Calculated properties

Crystal & Symmetry & Theory & Result \\
\hline
Br$_4$F$_{10}$H$_4$Si$_3$Y$_4$ & #2 & r2SCAN with independent particles and HSE06's gap, at 589 nm & birefringence at 589 nm, if that lies below the direct gap 0.112; refractive index at 589 nm, if that lies below the direct gap 1.78 \\
Ba$_6$O$_{11}$PdTi$_2$ & #71 & r2SCAN+rVV10 with independent particles and HSE06's gap, at 589 nm & birefringence at 589 nm, if that lies below the direct gap 0.104; refractive index at 589 nm, if that lies below the direct gap 2.20 \\
Ba$_2$O$_6$PoZr & #225 & r2SCAN with independent particles and HSE06's gap, at 589 nm & birefringence at 589 nm, if that lies below the direct gap 0.000; refractive index at 589 nm, if that lies below the direct gap 2.25 \\
Al$_2$Br$_4$Cl$_2$F$_4$H$_{14}$O$_{14}$Zn$_7$ & #2 & r2SCAN+rVV10 with independent particles and HSE06's gap, at 589 nm & birefringence at 589 nm, if that lies below the direct gap 0.948 \\
GaSe & #58 & r2SCAN with independent particles and HSE06's gap, at 589 nm & birefringence at 589 nm, if that lies below the direct gap 1.272; refractive index at 589 nm, if that lies below the direct gap 3.88 \\